C6H8F4Hg2N2 (No. 2) / PET-MAD-S 1.6+D3(BJ) (machine-learned potential) / G_VRH: 8.89 GPa / E_VRH: 23.94 GPa / ν_VRH: 0.345
Ga7As4Sb3 (R3) / SevenNet-l3i5 (machine-learned potential) / G_VRH: 24.16 GPa / E_VRH: 62.25 GPa / elastic tensor component C11: 83.93 GPa / elastic tensor component C12: 32.93 GPa / elastic tensor component C13: 29.56 GPa / elastic tensor component C33: 88.82 GPa
ZrMnIrGe (No. 216) / LDA / G_VRH: 78.04 GPa / E_VRH: 210.4 GPa / elastic tensor component C11: 357.3 GPa / elastic tensor component C12: 167.6 GPa / elastic tensor component C44: 68.47 GPa
Ca6SnSiNF (F-43m) / LDA / G_VRH: 48.59 GPa / E_VRH: 114.5 GPa / elastic tensor component C11: 124.2 GPa / elastic tensor component C12: 27.01 GPa / elastic tensor component C44: 48.59 GPa / ν_VRH: 0.179
ZrPo (No. 194) / r²SCAN / G_VRH: 49.90 GPa / E_VRH: 124.3 GPa / elastic tensor component C11: 126.8 GPa / elastic tensor component C12: 42.14 GPa / elastic tensor component C13: 62.69 GPa / elastic tensor component C33: 156.5 GPa
Co2Pd3Fe4 (No. 12) / PET-OMat-S (machine-learned potential) / G_VRH: 40.28 GPa / E_VRH: 110.2 GPa / ν_VRH: 0.367 / longitudinal wave velocity of the polycrystalline aggregate: 4.537 km s⁻¹ / v_t (polycrystal): 2.076 km s⁻¹ / θ_D from elastic constants: 296.0 K
MnInAl2 (No. 139) / MACE-MPA-0 (machine-learned potential) / G_VRH: 22.07 GPa / E_VRH: 59.63 GPa / elastic tensor component C11: 100.6 GPa / elastic tensor component C12: 73.46 GPa / elastic tensor component C13: 32.34 GPa / elastic tensor component C33: 123.8 GPa
LiNaBi2Se4 (P2/m) / PET-OMat-S (machine-learned potential) / G_VRH: 20.06 GPa / E_VRH: 50.54 GPa / ν_VRH: 0.260 / longitudinal wave velocity of the polycrystalline aggregate: 3.198 km s⁻¹ / v_t (polycrystal): 1.822 km s⁻¹ / θ_D from elastic constants: 202.9 K
Lu2CuN3 (No. 71) / SevenNet-0 (machine-learned potential) / G_VRH: 83.04 GPa / E_VRH: 216.6 GPa / ν_VRH: 0.304 / longitudinal wave velocity of the polycrystalline aggregate: 5.273 km s⁻¹ / v_t (polycrystal): 2.799 km s⁻¹ / θ_D from elastic constants: 408.0 K
Fe2NiB3 (No. 155) / PET-OMat-S (machine-learned potential) (remark: doubtful: the cell is unstable against strain in DFT) / G_VRH: 100.9 GPa / E_VRH: 266.8 GPa / elastic tensor component C11: 300.3 GPa / elastic tensor component C12: 192.4 GPa / elastic tensor component C13: 214.6 GPa / elastic tensor component C33: 478.0 GPa
Hf2GaSi2 (Immm) / PET-OMat-S (machine-learned potential) / G_VRH: 73.96 GPa / E_VRH: 185.7 GPa / ν_VRH: 0.256 / longitudinal wave velocity of the polycrystalline aggregate: 4.912 km s⁻¹ / v_t (polycrystal): 2.814 km s⁻¹ / θ_D from elastic constants: 360.8 K
Pd2Cu5 (No. 15) / EAM (force field) / G_VRH: 30.55 GPa / E_VRH: 85.10 GPa / ν_VRH: 0.393 / longitudinal wave velocity of the polycrystalline aggregate: 4.208 km s⁻¹ / v_t (polycrystal): 1.769 km s⁻¹ / θ_D from elastic constants: 254.0 K
AgSi2AsP2 (No. 9) / PET-OMat-S (machine-learned potential) / G_VRH: 33.88 GPa / E_VRH: 88.01 GPa / ν_VRH: 0.299 / longitudinal wave velocity of the polycrystalline aggregate: 5.431 km s⁻¹ / v_t (polycrystal): 2.909 km s⁻¹ / θ_D from elastic constants: 351.7 K
C3H3IN2O3 (No. 11) / rVV10 / G_VRH: 6.15 GPa / E_VRH: 16.14 GPa / ν_VRH: 0.313
Co3AgAu3 (No. 107) / EAM (force field) / G_VRH: 39.82 GPa / E_VRH: 110.3 GPa / elastic tensor component C11: 205.9 GPa / elastic tensor component C12: 128.8 GPa / elastic tensor component C13: 149.4 GPa / elastic tensor component C33: 172.6 GPa
Hf2Co6B (Fm-3m) / MACE-MPA-0 (machine-learned potential) / G_VRH: 78.85 GPa / E_VRH: 206.9 GPa / elastic tensor component C11: 267.7 GPa / elastic tensor component C12: 140.7 GPa / elastic tensor component C44: 91.14 GPa / ν_VRH: 0.312
Ba4SiI4 (C2/m) / PET-MAD-S 1.6 (machine-learned potential) / G_VRH: 6.32 GPa / E_VRH: 15.77 GPa / ν_VRH: 0.248 / longitudinal wave velocity of the polycrystalline aggregate: 2.136 km s⁻¹ / v_t (polycrystal): 1.236 km s⁻¹ / θ_D from elastic constants: 112.1 K
Sc3CoGa3Ge2 (P-62m) / PET-OMat-S (machine-learned potential) / G_VRH: 59.24 GPa / E_VRH: 146.9 GPa / elastic tensor component C11: 156.9 GPa / elastic tensor component C12: 56.07 GPa / elastic tensor component C13: 62.95 GPa / elastic tensor component C33: 169.1 GPa
Hf4VC2N3 (I4mm) / SevenNet-l3i5 (machine-learned potential) / G_VRH: 104.2 GPa / E_VRH: 271.6 GPa / elastic tensor component C11: 465.7 GPa / elastic tensor component C12: 208.5 GPa / elastic tensor component C13: 153.7 GPa / elastic tensor component C33: 243.7 GPa
Rh7Ag (Fm-3m) / GFN1-xTB (tight binding) / G_VRH: 47.94 GPa / E_VRH: 132.0 GPa / elastic tensor component C11: 246.8 GPa / elastic tensor component C12: 144.2 GPa / elastic tensor component C44: 45.83 GPa / ν_VRH: 0.377
NdHgPO (R-3m) / MACE-MPA-0 (machine-learned potential) / G_VRH: 24.92 GPa / E_VRH: 67.61 GPa / elastic tensor component C11: 124.5 GPa / elastic tensor component C12: 59.23 GPa / elastic tensor component C13: 57.89 GPa / elastic tensor component C33: 109.7 GPa
LiSnNO (Pmmn) / PBEsol / G_VRH: 74.89 GPa / E_VRH: 184.5 GPa / ν_VRH: 0.232 / longitudinal wave velocity of the polycrystalline aggregate: 5.952 km s⁻¹ / v_t (polycrystal): 3.517 km s⁻¹
PdTa2Ge2 (No. 12) / MACE-MPA-0 (machine-learned potential) / G_VRH: 36.78 GPa / E_VRH: 103.5 GPa / ν_VRH: 0.407 / longitudinal wave velocity of the polycrystalline aggregate: 4.332 km s⁻¹ / v_t (polycrystal): 1.716 km s⁻¹ / θ_D from elastic constants: 228.2 K
PdNi2Zn (P4/mmm), on the lattice of PdNi2Al / PET-OMat-S (machine-learned potential) / G_VRH: 51.35 GPa / E_VRH: 139.9 GPa / elastic tensor component C11: 200.3 GPa / elastic tensor component C12: 170.9 GPa / elastic tensor component C13: 144.7 GPa / elastic tensor component C33: 206.0 GPa
Nb5CuAl4 (No. 123) / SevenNet-l3i5 (machine-learned potential) / G_VRH: 34.40 GPa / E_VRH: 96.05 GPa / elastic tensor component C11: 175.4 GPa / elastic tensor component C12: 144.3 GPa / elastic tensor component C13: 135.6 GPa / elastic tensor component C33: 205.6 GPa
WFeRu6 (P4/mmm) / MACE-MPA-0 (machine-learned potential) (remark: not the ground state) / G_VRH: 149.7 GPa / E_VRH: 382.2 GPa / largest normal-mode wavenumber at the simulation cell's Brillouin-zone center: 180.8 1/cm / ν_VRH: 0.276 / longitudinal wave velocity of the polycrystalline aggregate: 6.233 km s⁻¹ / v_t (polycrystal): 3.465 km s⁻¹
Ru5NiCu4 (No. 156) / SevenNet-0 (machine-learned potential) / G_VRH: 27.27 GPa / E_VRH: 77.89 GPa / elastic tensor component C11: 205.2 GPa / elastic tensor component C12: 176.2 GPa / elastic tensor component C13: 143.1 GPa / elastic tensor component C33: 295.2 GPa
ZnGeF6 (P-31c) / PET-MAD-S 1.6 (machine-learned potential) / G_VRH: 36.17 GPa / E_VRH: 86.26 GPa / elastic tensor component C11: 80.43 GPa / elastic tensor component C12: 17.16 GPa / elastic tensor component C13: 29.27 GPa / elastic tensor component C33: 120.9 GPa
BeMg3Se2Te2 (No. 25) / r²SCAN / G_VRH: 18.98 GPa / E_VRH: 50.37 GPa / ν_VRH: 0.327 / longitudinal wave velocity of the polycrystalline aggregate: 4.411 km s⁻¹ / v_t (polycrystal): 2.237 km s⁻¹
Cs2SeCl2Br4 (I4/mmm) / MACE-MPA-0+D3(BJ) (machine-learned potential) / G_VRH: 7.14 GPa / E_VRH: 18.04 GPa / ν_VRH: 0.263 / longitudinal wave velocity of the polycrystalline aggregate: 2.348 km s⁻¹ / v_t (polycrystal): 1.331 km s⁻¹ / θ_D from elastic constants: 136.5 K
In2Al4As3P3 (No. 156) / PET-OMAD-S+D3(BJ) (machine-learned potential) / G_VRH: 32.85 GPa / E_VRH: 85.78 GPa / elastic tensor component C11: 124.0 GPa / elastic tensor component C12: 52.13 GPa / elastic tensor component C13: 42.54 GPa / elastic tensor component C33: 139.5 GPa
Y4SnGeSe2 (P2/m) / PET-OMAD-S (machine-learned potential) / G_VRH: 34.17 GPa / E_VRH: 87.58 GPa / ν_VRH: 0.281 / longitudinal wave velocity of the polycrystalline aggregate: 4.390 km s⁻¹ / v_t (polycrystal): 2.421 km s⁻¹ / θ_D from elastic constants: 274.4 K